First-principles data

## Y2NiAu intermetallic (space group Amm2)
DFT-r2SCAN results
mean Bader charge (Y): 1.61 e
mean Bader charge (Ni): -1.38 e
mean Bader charge (Au): -1.85 e

## Sc4GaAsSe2 (space group P2/m)
DFT-r2SCAN results
remark: metallic, and in good metals electrons carry most of the heat
bulk over shear modulus: 1.62
longitudinal sound speed: 5.51 km/s
transverse sound speed: 3.21 km/s
mean sound speed: 3.56 km/s
Debye temperature: 386 K
minimum lattice thermal conductivity: 0.88 W/(m K)

## ordered MoTe1.5S0.5 (space group P3m1)
r2SCAN+rVV10 results
hole mass (in the ab plane): 0.81 m_e

## Rb2Zr(PO4)2 (space group P-3)
DFT-r2SCAN results
mean Bader basin volume (Rb): 26.7 Å³
mean Bader basin volume (Zr): 10.0 Å³
mean Bader basin volume (P): 2.7 Å³
mean Bader basin volume (O): 17.2 Å³

## SbPoCl (space group P3m1)
r2SCAN+rVV10 results
energy above hull: 0.0 meV/atom
cohesive energy: 2.70 eV/atom
density: 6.40 g/cm³
formation energy with spin-orbit coupling: -0.475 eV/atom

## CeGaSn2Cl8 (space group P-1)
r2SCAN+U results
volume: 32 Å³ per atom

## barium lanthanum hafnium oxide (Ba2LaHfO6) (space group C2/m)
DFT-r2SCAN results
states at the Fermi level per eV per atom of its element (Ba 5d): 0.049
states at the Fermi level per eV per atom of its element (La 5d): 0.029
states at the Fermi level per eV per atom of its element (La 4f): 0.10
states at the Fermi level per eV per atom of its element (Hf 5d): 0.016
states at the Fermi level per eV per atom of its element (O 2p): 0.98

## KGeBrF2 (space group P21/m)
r2SCAN+rVV10 results
volume: 23 Å³ per atom